RbNp(PO$_4$)$_2$ (space group C2/m, monoclinic) | r²SCAN | energy above hull 25 meV/atom | cohesive energy 5.56 eV/atom | density 4.16 g/cm³ | formation energy with spin-orbit coupling -2.693 eV/atom